PbZn3SSe3 (Pmm2) by HSE06 hybrid DFT → computed electronic band gap 1.42 eV
KNa₂MgH₅ (Immm) by r2SCAN+D4 → conduction-band effective mass 0.54 mₑ